Simulation summary

[r2SCAN+rVV10] AgTi2Te4 [P2/m]: dNN(Ti–Te) = 2.76 Å, dNN(Ag–Te) = 2.90 Å
[r2SCAN+rVV10] KLi2PSe4 [I-42m]: dNN(P–Se) = 2.21 Å, dNN(Li–Se) = 2.62 Å, dNN(K–Se) = 3.26 Å
[r2SCAN+rVV10] C10H8N2O8Se2V2 [P-1]: dNN(H–C) = 1.08 Å, dNN(N–C) = 1.34 Å, closest C–C contact distance = 1.38 Å, dNN(V–O) = 1.59 Å, dNN(O–Se) = 1.70 Å
[r2SCAN+rVV10] Ba2Bi6Zn [C2/m]: dNN(Zn–Bi) = 2.83 Å, dNN(Ba–Bi) = 3.63 Å